First-principles data

crystal, space group, method, remark, highest optical phonon frequency at Γ [cm-1], experimental value
M-carbon (C), C2/m, DFT (LDA), without LO-TO splitting, 1416, "C (diamond, Fd-3m): highest zone-centre phonon = 1332 cm⁻¹ (single crystal, T2g, Raman)"
Lu2Nb2SiO9, "C2/m, No. 12", SevenNet-0 (machine-learned potential), without LO-TO splitting, 1034, -
Ti5WCo4, "P4/mmm, No. 123", DFT-PBEsol, without LO-TO splitting, 340, -
LaLuCl2Br4, "C2, No. 5", SevenNet-l3i5+D3(BJ) (machine-learned potential), without LO-TO splitting, 232, -